| compound | space group | method | E<sub>surf</sub> [J m-2] |
|---|---|---|---|
| Al<sub>2</sub>ZnGeN<sub>4</sub> (110) surface | Pmn2<sub>1</sub> | DFT (r2SCAN) | 2.03 |